Calculated properties

At the PBE+D3(BJ) level, Ga2SeS [R3m, rhombohedral] (at 6 GPa) shows a relative volume change of -11.46 %.
According to SevenNet-l3i5 (machine-learned potential), PdAu [R-3m] (+0.75% biaxial strain in the (0001) plane) has an atomic volume of 16.9 Å³/atom.
At the r²SCAN level, LiPbCrF6 [P-31c, trigonal] shows a total magnetic moment per atom of 0.33 μ_B/atom.
According to PBEsol, a two-dimensional structure of Sn2SeTe (+2% biaxial strain in its plane) has a strain energy of 8.645 meV/atom and a mean in-plane stress (σxx + σyy)/2 (negative in compression) of 1.399 N/m.
At the r²SCAN level, Si2CGe [I-42d] (+2% biaxial strain in the (001) plane) (remark: without LO-TO splitting) shows a highest optical phonon frequency at Γ of 684 cm^-1.
According to GW (G0W0 from PBE), LiF2H [R-3m, rhombohedral] has a calculated min. direct gap of 12.45 eV.
At the LDA level, MoO2Br2 [Cc, monoclinic] (+4.5% shear strain between [001] and [010]) shows a directional harmonic mean hole mass ⟨1/mh*⟩⁻¹ of 0.841 m₀, a strain energy of 3.836 meV/atom and a σ_shear of 1.295 GPa.
According to PBE, Fe4GeSi3 [R3] (remark: doubtful: the gap is so narrow that the bands may be crossed or inverted) has a calculated bandgap of 0.13 eV.
According to optB88-vdW, rhombohedral Bi2Se3 has a calculated min. direct gap of 0.229 eV. In the lab, it shows a band gap of 0.27 eV (tetradymite, 298 K).
At the r²SCAN level, Ba3WO6 [R-3, rhombohedral] (-0.8% biaxial strain in the (0001) plane) shows an atomic volume of 18.4 Å³/atom.
At the PBE level, CoGe2 [I4/mmm, tetragonal] (remark: doubtful: it includes the strain energy of another functional's geometry) shows an E − E(Cmce) of 328.8 meV/atom.
At the r²SCAN level, β-Sn3N4 shows a calculated bandgap of 0.54 eV. Measurements on Sn3N4 (γ, spinel, Fd-3m) find a band gap of 1.6 eV (direct, approximate).
According to PBE, InAl3N4 [P3m1, trigonal] has a directional harmonic mean hole mass ⟨1/mh*⟩⁻¹ of 0.715 m₀.
According to PBE, Al3As2Sb [Imm2] has an electron band mass of 0.33 m₀.
According to MS2, cubic perovskite PbSnO3 (remark: doubtful) has a directional harmonic mean hole mass ⟨1/mh*⟩⁻¹ of 1.450 m₀.
According to r²SCAN, Ba2LaCu3O7 [Pmmm] (-3% biaxial strain in the (001) plane) has a density of states N(E) averaged over approximately EF ± 0.4 eV of 0.242 states/eV per atom and an average in-plane stress (tensile positive) of -9.581 GPa.
According to LDA, Ni2Pd2GeSi3 [Pm] (remark: doubtful: it includes the strain energy of another functional's geometry) has a formation energy per atom of -0.55 eV atom⁻¹.
At the LDA level, CuGa5Se8 [P-42m, tetragonal] (-1.2% uniaxial strain along [110]) shows an atomic volume of 22.6 Å³/atom.
According to CHGNet 0.3.0 (machine-learned potential), CdZn3S2Te2 [P-4m2, tetragonal] (+0.8% biaxial strain in the (001) plane) (remark: doubtful: it relaxed to a cell whose proportions differ from the given one's by over 8%) has a strain energy of 0.287 meV/atom and an average in-plane stress (tensile positive) of 0.220 GPa.
According to r²SCAN, WMoN2 [P-3m1, trigonal] has a density of states N(E) averaged over approximately EF ± 0.2 eV of 0.417 states/eV per atom and a mean Fermi speed of 7.672 10⁵ m/s.
According to r²SCAN, LaNbO4 [Cmmm, orthorhombic] has a formation energy per atom of -3.20 eV atom⁻¹.
At the AM05 level, AgAuCuBi [P3m1, trigonal] shows a density of states N(E) averaged over approximately EF ± 0.2 eV of 0.362 states/eV per atom.
At the PET-OMat-S+D3(BJ) (machine-learned potential) level, AgAuTe [Cmcm, orthorhombic] (-1.5% uniaxial strain along [001]) (remark: doubtful: it relaxed to a cell whose proportions differ from the given one's by over 8%) shows a strain energy of 0.145 meV/atom and a stress along the uniaxial loading direction (positive for tension) of -0.148 GPa.
According to PET-MAD-S 1.6 (machine-learned potential), Ca3AsBr3 [Pm-3m, cubic] (on the lattice of Ca3AsCl3) has a longitudinal sound speed in the polycrystalline material of 4.943 km/s, a vt (polycrystal) of 2.850 km/s and a Debye temperature (elastic) of 313.5 K.
According to r²SCAN, CoPt3Ni2Si3 [I-4m2] has a density of states N(E) averaged over approximately EF ± 0.2 eV of 0.677 states/eV per atom, a spin polarization near the Fermi level of -17.72 % and a largest atomic spin magnetic moment of 1.297 μB.
According to MACE-MPA-0 (machine-learned potential), HfZrO4 [Pmmn, orthorhombic] (+0.8% biaxial strain in the (001) plane) has a strain energy of 2.437 meV/atom and an average in-plane stress (tensile positive) of 4.193 GPa.
At the revPBE level, In2PAs [P3m1, trigonal] shows an atomic volume of 28.9 Å³/atom.
According to PBE, ScGaZnO4 [R3m] has an electron band mass of 0.33 m₀.
According to PBE, CoNiSi4 [P4/mmm, tetragonal] (-0.8% uniaxial strain along [100]) has a density of states N(E) averaged over approximately EF ± 0.2 eV of 0.181 states/eV per atom.
At the BKS (force field) level, alpha-quartz SiO2 [P3221] shows an E − E(P6222) of -11.43 meV/atom.
At the HSE06@PBE level, CdTe [P6_3mc, hexagonal] shows a calculated bandgap of 1.52 eV. As measured, CdTe (F-43m) has a band gap of 1.49 eV (300 K).
According to PBE+U, Cd2CrMnF10 [P2_1/c, monoclinic] has an a-axis lattice constant of 7.877 Å, a lattice constant b of 6.461 Å, a unit-cell parameter c of 9.048 Å and a β angle of the conventional unit cell of 115.7 °.